{"compound": "W", "space_group": "Im3̄m, no. 229", "system": "Cl randomly substituted for W, defect-to-lattice-site ratio 6.0:100", "method": "LDA on PBEsol geometries", "remark": "many defects may have changed form on relaxing", "density of states at the Fermi level [states/(eV atom)]": 0.47}